[LAK on r2SCAN geometries] InGaZnO4 with an amorphous structure, Ga atom (bonded to 5 O; to 4 O without the defect; 3.34 Å from the defect) at an O vacancy holding one H (charge +1; as H on metal; the missing O was bonded to 1 In, 1 Ga and 2 Zn; nearest metals Ga at 1.9 Å, In at 2.3 Å, Zn at 2.6 Å, Zn at 3.1 Å and In at 3.6 Å) (remark: such values missed their lab check; a learned potential made the glass; includes a lasting rearrangement of the glass): ⁷¹Ga quadrupole coupling C_Q (eQV_zz/h) = 8.0 MHz